* LiCu8 (space group #139): r2SCAN+SOC average volume per atom 11 Å3/atom